Compound & Symmetry & Case & Method & Remark & Result \\
\hline
bare Si(001) slab with the (2×1) reconstruction & - & band of the rock of SiH2 bonded to Si (mixed with the wag of SiH2 bonded to Si; one mode per cell) at the reacting site after the step Si2H6(g) → Si2H5* + H* (at the two atoms of one dimer (bare Si and bare Ge)), A_cell = 2.4 nm² & rev-vdW-DF2 & the product may have lower forms & ν̃_harm 486 cm⁻¹ \\
alpha-quartz SiO2 & P3221 & interstitial H next to interstitial H, charge 0, C2 symmetry, local vibrational mode: the only one, mainly a stretch of H-H & PBEsol at r2SCAN's lattice & - & ν_harm 4252 cm⁻¹ \\